When a Li interstitial (Li$_{\mathrm{i}}$) in orthorhombic MgHg$_2$Se$_3$ (space group Imm2) is calculated with r²SCAN+rVV10, the lattice volume expansion due to a single lithium interstitial is 16.2 Å3 and the net spin moment change of the simulation cell after inserting one lithium atom is 0.00 μB.
We ran r²SCAN+rVV10 on a Li interstitial (Li$_{\mathrm{i}}$) in orthorhombic CdZn$_4$Te$_4$S (space group Imm2) and found that its lattice volume expansion due to a single lithium interstitial is 18.6 Å3 and its net spin moment change of the simulation cell after inserting one lithium atom is 0.00 μB.
We ran r²SCAN+rVV10 on interstitial Li in Mg4Te3S (space group Pmm2) and found that its lattice volume expansion due to a single lithium interstitial is 7.6 Å3 and its net spin moment change of the simulation cell after inserting one lithium atom is 0.00 μB.
When a Li interstitial (Li$_{\mathrm{i}}$) in monoclinic MgAl$_6$O$_{10}$ (space group Cm) is calculated with DFT-r2SCAN, the lattice volume expansion due to a single lithium interstitial is 7.8 Å3 and the net spin moment change of the simulation cell after inserting one lithium atom is 0.00 μB.
When a Li interstitial (Li$_{\mathrm{i}}$) in monoclinic In$_3$AlN$_4$ (space group Cm) is calculated with DFT-r2SCAN, the lattice volume expansion due to a single lithium interstitial is 7.4 Å3 and the net spin moment change of the simulation cell after inserting one lithium atom is 0.00 μB.
When a Li interstitial (Li$_{\mathrm{i}}$) in monoclinic AlTaO$_4$ (space group C2/m) is calculated with DFT-r2SCAN, the lattice volume expansion due to a single lithium interstitial is 1.6 Å3 and the net spin moment change of the simulation cell after inserting one lithium atom is 0.00 μB.
We ran DFT-r2SCAN on a Li interstitial (Li$_{\mathrm{i}}$) in monoclinic YTa$_3$N$_6$ (space group P2$_1$/m) and found that its lattice volume expansion due to a single lithium interstitial is 9.3 Å3 and its net spin moment change of the simulation cell after inserting one lithium atom is 0.00 μB.